| Compound | System | Functional | Remark | Molecular adsorption energy (negative if bound) [eV] |
|---|---|---|---|---|
| methylated amorphous SiO2 (a model of SiOCH), with 2.8 Si-CH3 and 1.4 OH per nm² | MoO2Cl2 adsorbed on a full inhibitor layer of (dimethylamino)trimethylsilane (bound by SiMe3(NMe2) + H* → SiC3H9* + C2H7N; 0.7 per nm²), 1.45 nm² cell | HSE06-D3(BJ)//r2SCAN+rVV10 | not checked against measurements; one patch of a glass that a learned potential made; the slab may have a lower form | -0.66 |
| amorphous HfO2 with 6.7 OH per nm² | (cyclopentadienyl)tris(dimethylamido)hafnium adsorbed on a full inhibitor layer of benzenethiol (bound by PhSH + OH* → C6H5S* + H2O; 4.2 per nm²), less one molecule per cell,, 1.19 nm² cell | r2SCAN+rVV10 | not checked against measurements; one patch of a glass that a learned potential made | -0.90 |
| bare Ru(0001) | (cyclopentadienyl)tris(dimethylamido)hafnium adsorbed on a full inhibitor layer of hexafluoroacetylacetone (enol) (bound by Hhfac → C5HO2F6* + ½ H2; 2.5 per nm²), less one molecule per cell,, 1.57 nm² cell | r2SCAN+rVV10 | not checked against measurements | -2.55 |
| β-Si3N4(0001) with 6.0 OH/nm² and 6.0 NH/nm² | HfCl4 adsorbed on a full inhibitor layer of (dimethylamino)trimethylsilane (bound by SiMe3(NMe2) + H* → SiC3H9* + C2H7N; 2.0 per nm²), slab cell with a surface area of 1.50 nm² | r2SCAN+rVV10 | not checked against measurements; the slab has a lower form | -0.35 |